First-principles data

Ga4La2Ni3Pd (No. 115) by HSE -> density of states N(E) averaged over approximately EF ± 0.4 eV 0.589 states/eV per atom
Ni2Sc5Sn (No. 69), palladium replacing nickel (Pd_Ni), substituted fraction x = 1/8 by DFT-LDA -> density of states N(E) averaged over approximately EF ± 0.4 eV 1.196 states/eV per atom
C2La3N3Rh2 (No. 139), neutral missing lanthanum atom (V_La) (6-fold site), periodic cell with 50 atoms by r2SCAN+SOC -> density of states N(E) averaged over approximately EF ± 0.4 eV 0.249 states/eV per atom
CNNbZr (No. 156) by r²SCAN -> density of states N(E) averaged over approximately EF ± 0.4 eV 0.210 states/eV per atom
Ca5In (No. 2) by HSE -> density of states N(E) averaged over approximately EF ± 0.4 eV 0.637 states/eV per atom
HfNbO4 (No. 113), neutral missing niobium atom (V_Nb), periodic cell with 24 atoms by GGA-PBEsol (remark: doubtful: a missing or small moment may come from starting with too little spin, or none) -> density of states N(E) averaged over approximately EF ± 0.4 eV 0.398 states/eV per atom
V4ZnGeC2 (P-6m2) by r2SCAN+SOC -> density of states N(E) averaged over approximately EF ± 0.4 eV 0.631 states/eV per atom
C4MoTi2V (No. 160), tungsten replacing vanadium (W_V), substituted fraction x = 1/4 by r²SCAN -> density of states N(E) averaged over approximately EF ± 0.4 eV 0.341 states/eV per atom